1. bare Mo(110), reaction aniline → C6H6N* + H* (by C-H scission), 1.12 nm² cell: RPBE//r2SCAN+rVV10 (remark: not checked against measurements) E(adsorbed products) − E(separated reactants) -1.21 eV
2. the reaction CHCHC* → CHC* + CH* on Ru(10-15): RPBE//rev-vdW-DF2 (remark: not checked against measurements) Δ<sub>r</sub>E for separately adsorbed species -0.27 eV
3. methyl-functionalized amorphous SiO<sub>2</sub> (model of SiOCH) with 2.8 Si-CH<sub>3</sub>/nm² and 1.4 OH/nm², reaction O-H* + Ru(chd)(CO)3 → O-Ru(CO)3(chd·H)* (Ru(chd)(CO)3 = tricarbonyl(1,3-cyclohexadiene)ruthenium), 1.45 nm² supercell: optB88-vdW//r2SCAN+rVV10 (remark: not checked against measurements; one patch of a glass that a learned potential made; the slab may have a lower form) E(adsorbed products) − E(separated reactants) -0.67 eV